{"formula": "tetragonal Mg4In15Sn", "sg": "P4/mmm", "xc": "r²SCAN", "computed band gap with spin-orbit coupling [eV]": 0.00}
{"formula": "monoclinic C10H22Cl4Se2Sn", "sg": "C2/c", "xc": "r2SCAN+rVV10", "computed least direct gap with spin-orbit coupling [eV]": 3.23}
{"formula": "orthorhombic Ba2CuF6", "sg": "Cmce", "xc": "r2SCAN+U", "electrons per atom (filled shells, Ba 5p)": 5.9, "band centre from the valence band top (filled shells, Ba 5p) [eV]": -9.62, "electrons per atom (filled shells, Cu 3d)": 9.1, "band centre from the valence band top (filled shells, Cu 3d) [eV]": -2.81, "electrons per atom (filled shells, F 2p)": 5.8, "band centre from the valence band top (filled shells, F 2p) [eV]": -2.43}
{"formula": "Cr2TeSe2", "sg": "Immm", "xc": "r²SCAN", "remark": "metallic, and in good metals electrons carry most of the heat", "bulk over shear modulus": 1.81, "longitudinal sound speed [km/s]": 4.27, "transverse sound speed [km/s]": 2.41, "mean sound speed [km/s]": 2.68, "Debye temperature [K]": 280, "minimum lattice thermal conductivity [W/(m K)]": 0.62}
{"formula": "Ag3Au4In", "sg": "I4/mmm", "xc": "r²SCAN", "mean Bader charge (Ag) [e]": 0.17, "mean Bader charge (Au) [e]": -0.33, "mean Bader charge (In) [e]": 0.81}
{"formula": "tetragonal Pd5PtAg4", "sg": "P4/mmm", "xc": "r²SCAN", "colour CIELAB (L*)": 82, "colour CIELAB (a*)": 1, "colour CIELAB (b*)": 6, "colour CIELAB (C*)": 6}
{"formula": "monoclinic K3CuCd2F9", "sg": "C2/m", "xc": "r2SCAN+U", "energy above hull [meV/atom]": 21, "density [g/cm³]": 4.16}
{"formula": "Ta3Te4Se2", "sg": "C2/m", "xc": "r2SCAN+rVV10", "interband ε2 (0.5 eV)": 43, "interband ε2 (0.75 eV)": 23, "interband ε2 (1 eV)": 15, "interband ε2 (1.25 eV)": 11, "interband ε2 (1.5 eV)": 12, "interband ε2 (2 eV)": 11}